Computed values

- ZrSi$_{5}$N$_{8}$ (I$\bar{4}$, #82): PET-OMAD-S (machine-learned potential) formation energy per atom -1.1 eV per atom
- Ni2FeClBr5 (P3m1): rVV10 formation energy per atom -0.7 eV per atom